Calculated properties

Calculations on TiO2-II (Pbcn) (+1.2% uniaxial strain along [010]) with SevenNet-0 (machine-learned potential) yield a strain-induced change in total energy of 0.720 meV/atom and a uniaxial stress σ (positive in tension) of 1.841 GPa.

With LAK, we obtain for Ti6AgSb2 (titanium silver antimonide) (P-62m) an enthalpy of formation of -0.16 eV atom⁻¹.